Simulation summary

Task: estimate the rev-vdW-DF2 result for a neutral yttrium antisite on the scandium site (YSc) in YScB4 (yttrium scandium boride) [P6/mmm, no. 191] (24-atom supercell, referenced to the pure elements) (remark: doubtful: it includes the strain energy of another functional's geometry).
Answer: formation energy E_f 0.94 eV

Task: estimate the MACE-MPA-0 (machine-learned potential) result for a neutral niobium-site vacancy (VNb) in Nb-Ni-Al compound NbNi4Al5 [P4/mmm, no. 123] (40-atom supercell, referenced to the pure elements).
Answer: formation energy E_f 1.93 eV

Q: What does r2SCAN+rVV10 give for a neutral sulfur-site vacancy (VS) (next to 1 Fe and 3 Ni) in FeCoNi4S8 (iron cobalt nickel sulfide) [I-4m2, no. 119] (28-atom supercell, referenced to the pure elements) (remark: doubtful: the cells may be in different spin or electronic states, so their differences needn't come from the stated change)?
A: The formation energy E_f is 1.18 eV.

Task: estimate the GGA-PBEsol result for a neutral zirconium-site vacancy (VZr) in Zr2PtNi3Si4 (zirconium platinum nickel silicide) [P-4m2, no. 115] (40-atom supercell, referenced to the pure elements).
Answer: formation energy E_f 4.05 eV